compound; system; theory; remark; result
pristine Cu(111); "reaction HfCp(NMe2)3 → C11H22HfN3* + H* (by C-H scission; HfCp(NMe2)3 = (cyclopentadienyl)tris(dimethylamido)hafnium) at a full inhibitor layer of butyltrihydroxysilane (bound by Si(nBu)(OH)3 → SiC4H11O3* + ½ H2; 5.4 per nm²), less one molecule per cell,, simulation cell cross-section 1.48 nm²"; r2SCAN+rVV10; "not checked against measurements; a surface atom is drawn up, over an unknown barrier; from a constrained structure, not a true saddle; the inhibitors move aside, over an unknown barrier; the reference layer relaxed to a lower form"; "ΔE‡ relative to the separated reactants 3.39 eV; Ea from the adsorbed state 3.98 eV; inhibitor-induced shift in transition-state energy (inhibited minus uninhibited surface, each at its best site) 4.04 eV"
amorphous HfO₂ with 6.7×10¹⁴ OH/cm²; "reaction OH* + OctPO3H2 → C8H18O3P* + H2O (with further changes of bonds; OctPO3H2 = octylphosphonic acid), simulation cell cross-section 2.39 nm²"; r2SCAN+rVV10; "not checked against measurements; one patch of a glass that a learned potential made; other bonds change too"; reaction energy from the separated reactants to the separated products -2.58 eV
pristine W(110); "bis(cyclopentadienyl)dihydridomolybdenum adsorbed on a full inhibitor layer of aniline (bound by aniline → C6H6N* + ½ H2; 2.7 per nm²), simulation cell cross-section 1.48 nm²"; r2SCAN+rVV10; -; "smallest adsorbate–inhibitor H–H separation 1.94 angstrom; sum of the Bader net atomic charges over the adsorbed molecule 0.02 e"
clean TiN(100); "MoO2Cl2 adsorbed on a full inhibitor layer of butanoic acid (bound by nPrCOOH → C4H7O2* + ½ H2; 5.6 per nm²), A = 1.78 nm², P = 10 Pa"; transition-state theory on optB88-vdW//r2SCAN+rVV10; "not checked against measurements; the adsorbed precursor is ionized, so this holds only at about one per cell; with estimated vibrations"; log10 θeq of the intact molecule at 400 °C, neglecting reactions -7.2